Computed values

PET-OMAD-S (machine-learned potential) predicts that ZrSn3O8 (R-3) (remark: doubtful: the cell and its end members may not have kept one structure) has a formation energy referenced to the Pa-3 phases of SnO2 and ZrO2 of 28.79 meV per atom.
PET-OMAD-S (machine-learned potential) predicts that Zr3SnO8 (R-3) (remark: doubtful: the cell and its end members may not have kept one structure) has a formation energy referenced to the Pa-3 phases of SnO2 and ZrO2 of 87.81 meV per atom.